{"compound": "CuAu-ordered CuAlSe₂", "method": "r2SCAN with spin-orbit coupling", "overall uniaxial spin fraction at the conduction band minimum in r²SCAN [%]": 50, "valley splitting at the valence band maximum (r2SCAN) [meV]": 0.000}